According to DFT (PBEsol), S_Fe in bcc iron has a m_loc (solute) of 0.1 μB and a total magnetization change on defect formation of -1.9 μB.

At the RPBE level, Mg_Co in cobalt (space group Fm3̄m) shows a m_loc (solute) of -0.1 μB and a total magnetization change on defect formation of -2.8 μB.

According to DFT (PBEsol), Cd on Ni's site in Ni (space group Fm-3m) has a m_loc (solute) of 0.0 μB and a total magnetization change on defect formation of -1.9 μB.

According to r2SCAN meta-GGA, vanadium (V, which isn't a vacancy) on Au's site in Au (space group Fm-3m) (remark: a doubtful electronic state) has a m_loc (solute) of 2.5 μB and a total magnetization change on defect formation of 3.2 μB.